First-principles data

With HSE06, we obtain for the Oᵢ defect in 2H-AlN (net spin 1 μB at charge -1 and 0 μB at charge -2, in a metastable form at charge -2) (remark: one charge is never the lowest (negative U); one vibration describes it poorly; such values missed their lab check) a Huang–Rhys S of the final charge state -1 after a vertical transition at the geometry of charge state -2 of 34, an effective vibrational quantum ħΩ at charge -1 along the generalized coordinate Q between charge states -1 and -2 of 42 meV, a Huang–Rhys S of the final charge state -2 after a vertical transition at the geometry of charge state -1 of 37, an effective vibrational quantum ħΩ at charge -2 along the generalized coordinate Q between charge states -1 and -2 of 45 meV and an emission FWHM at 0 K for hole capture in charge state -2 of 0.49 eV. Calculations on the Hᵢ defect in zincblende AlAs (F4̄3m) (net spin 0 μB at charge +1 and 1 μB at charge 0) with HISS (remark: one charge is never the lowest (negative U); one vibration describes it poorly; from an extrapolated curve; such values missed their lab check) yield a Huang–Rhys S of the final charge state 0 after a vertical transition at the geometry of charge state +1 of 29. With HISS, we obtain for the C_{Al} defect in α-Al₂O₃ (R3̄c) (net spin 0 μB at charge -1 and 1 μB at charge -2, in a metastable form at charge -1) (remark: it has rearranged away from the named sites; one charge is never the lowest (negative U); one vibration describes it poorly; such values missed their lab check) a Huang–Rhys S of the final charge state -1 after a vertical transition at the geometry of charge state -2 of 33, an effective vibrational quantum ħΩ at charge -1 along the generalized coordinate Q between charge states -1 and -2 of 90 meV, a Huang–Rhys S of the final charge state -2 after a vertical transition at the geometry of charge state -1 of 23, an effective vibrational quantum ħΩ at charge -2 along the generalized coordinate Q between charge states -1 and -2 of 87 meV and an emission FWHM at 0 K for hole capture in charge state -2 of 0.62 eV. Calculations on the (B_{C} + Hᵢ) complex in cubic diamond (C) (net spin 0 μB at charge 0 and 1 μB at charge -1) with r2SCAN (remark: the pair isn't bound at some charges; one vibration describes it poorly; from an extrapolated curve; such values missed their lab check) yield a Huang–Rhys S of the final charge state -1 after a vertical transition at the geometry of charge state 0 of 20. Calculations on the (N_{As} + Va_{As}) complex in zincblende GaAs (net spin 1 μB at charge 0 and 0 μB at charge -1, in a metastable form at charge 0) with DD-r2SCAN (remark: one charge is never the lowest (negative U); one vibration describes it poorly; from an extrapolated curve; such values missed their lab check) yield a Huang–Rhys S of the final charge state 0 after a vertical transition at the geometry of charge state -1 of 55. Calculations on the (C_{O} + Va_{O}) complex in β-Ga₂O₃ (C2/m) (on the O site with 3 Ga neighbours at a mean 1.91 Å and the O site with 4 Ga neighbours at a mean 2.01 Å, net spin 0 μB at charge 0 and 1 μB at charge -1) with r2SCAN (remark: one charge is never the lowest (negative U); one vibration describes it poorly; such values missed their lab check) yield a Huang–Rhys S of the final charge state 0 after a vertical transition at the geometry of charge state -1 of 73, an effective vibrational quantum ħΩ at charge 0 along the generalized coordinate Q between charge states 0 and -1 of 18 meV and an effective vibrational quantum ħΩ at charge -1 along the generalized coordinate Q between charge states 0 and -1 of 22 meV. Calculations on a vacancy of Se in zinc-blende ZnSe (F-43m) (net spin 0 μB at charge +2 and 1 μB at charge +1) with HSE06 (remark: one charge is never the lowest (negative U); one vibration describes it poorly; such values missed their lab check) yield a Huang–Rhys S of the final charge state +2 after a vertical transition at the geometry of charge state +1 of 94, an effective vibrational quantum ħΩ at charge +2 along the generalized coordinate Q between charge states +2 and +1 of 11 meV, an effective vibrational quantum ħΩ at charge +1 along the generalized coordinate Q between charge states +2 and +1 of 11 meV and an emission FWHM at 0 K for hole capture in charge state +1 of 0.28 eV. With DD-r2SCAN, we obtain for a vacancy of O in alpha-quartz GeO2 (P3121) (net spin 0 μB at charge +2 and 1 μB at charge +1) (remark: one charge is never the lowest (negative U); one vibration describes it poorly; an unsure charge correction; such values missed their lab check) a Huang–Rhys S of the final charge state +2 after a vertical transition at the geometry of charge state +1 of 91, an effective vibrational quantum ħΩ at charge +2 along the generalized coordinate Q between charge states +2 and +1 of 24 meV, an effective vibrational quantum ħΩ at charge +1 along the generalized coordinate Q between charge states +2 and +1 of 25 meV and an emission FWHM at 0 K for hole capture in charge state +1 of 0.51 eV.